Simulation summary

K3WP3 in Cmce
functional: HSE06 hybrid DFT
calculated bandgap: 0.0 eV

LaSrGe in Pnma
functional: r2SCAN meta-GGA
calculated bandgap: 0.0 eV

Ba₂Na in I4/mmm
functional: DFT (PBE)
calculated bandgap: 0.0 eV

Au₂MgS₂ in P4₁2₁2
functional: HSE06 hybrid DFT
calculated bandgap: 2.7 eV